Computed values

PBE gives the magnesium cadmium zinc oxide MgCdZn2O4 (space group Amm2) a distance from Cd to its farthest first-shell neighbor of 2.253 Å.

r²SCAN gives CdZn3S2Te2 (space group Cmm2) (-2% biaxial strain in the (010) plane) a distance from Cd to its farthest first-shell neighbor of 2.740 Å and a strain perpendicular to the (010) plane of 1.653 %.

r²SCAN gives CdHgSTe (space group Pmm2) (+1% biaxial strain in the (001) plane) a distance from Cd to its farthest first-shell neighbor of 2.816 Å and a strain perpendicular to the (001) plane of -1.467 %.

PBEsol gives inverse spinel CdIn2O4 (space group Imma) (+0.75% biaxial strain in the (001) plane) a distance from Cd to its farthest first-shell neighbor of 2.319 Å and a strain perpendicular to the (001) plane of -1.034 %.

PBEsol gives Cd4SSeTe2 (space group Pm) (+2.4% biaxial strain in the (001) plane) a distance from Cd to its farthest first-shell neighbor of 2.855 Å and a strain perpendicular to the (001) plane of -2.572 %.

r²SCAN predicts that CdSnSi2O6 (space group C2/c) (+1.2% biaxial strain in the (001) plane) has a distance from Cd to its farthest first-shell neighbor of 2.467 Å and a strain perpendicular to the (001) plane of -0.666 %.

r2SCAN+D3(BJ) predicts that the cadmium tin oxide CdSn3O4 (space group Pmm2) (at 1.5 GPa) has a distance from Cd to its farthest first-shell neighbor of 2.334 Å and a volumetric change of -3.276 %.

r²SCAN predicts that the magnesium cadmium zinc oxide MgCd2Zn3O6 (space group Cm) (+1.2% biaxial strain in the (100) plane) has a distance from Cd to its farthest first-shell neighbor of 2.217 Å and a strain perpendicular to the (100) plane of -1.490 %.